PET-OMat-S (machine-learned potential) gives Ru2CoNi3 (space group P3m1) a frequency of the lowest Γ-point optical mode (negative values denote imaginary frequencies) of 75.46 cm⁻¹.
r²SCAN gives a neutral carbon interstitial defect (C(i)) in K2NbRuO6 (space group Fm-3m) (30-atom cell) a maximum atomic displacement in the host lattice of 0.889 Å.
N12 predicts that Cd2Zn3S4Se (space group I-4m2) (remark: doubtful: it includes the strain energy of another functional's geometry) has a ΔE_f of -0.64 eV per atom.
SevenNet-0 (machine-learned potential) predicts that Sc6ZnSb2 (space group P-62m) has a ΔE_f of -0.65 eV per atom.
r²SCAN gives a cobalt substitutional on ruthenium (CoRu) (8-fold site) in Y3NbRu4 (space group P4/mmm) (1 in 16) a near-Fermi-level density of states (DOS, window half-width ≈ 0.4 eV) of 0.459 states/eV per atom.
PBEsol+DMFT predicts that Ir3Co5 (space group I-4m2) has a maximum PM-phase persistent d-shell moment of 0.685 μ_B, a largest instantaneous d-shell magnetic moment of 1.629 μ_B and a quasiparticle mass enhancement of 1.830.
r²SCAN predicts that the (100) surface plane of Cs3AuGe4 (space group Pmmn) (7.1 Å film) has a CBM depth below vacuum of 1.27 eV.
HISS predicts that the (100) surface plane of FeSO4 (space group Pmn21) (5.9 Å film) (remark: not the ground state) has a calculated E_g of 5.69 eV.